[r2SCAN+rVV10 on rescaled r2SCAN geometries] Ag in Fm-3m, cubic, Cl bound to a monovacancy, equilibrium vacancies, 1 bar Cl2, compound formation excluded (remark: not checked against measurements; beyond the dilute limit, so only a formal value): log10 of the solubility in Cl atoms per host atom (100 °C) = -1.9